Simulation summary

r²SCAN run on (110) bcc W/(111) fcc Cu junction incorporating 7 interfacial C atoms per nm² of contact area, listed from the bottom up, matched at 14:18 surface cells, strained by up to 1.3%, each crystal's close-packed rows turned from the last one's by 6° (remark: an idealized interface; a lower structure may exist) finished: mean Bader charge of the interlayer's C atoms = -1.41 e, minimum C–Cu separation = 1.99 angstrom, minimum C–W separation = 1.99 angstrom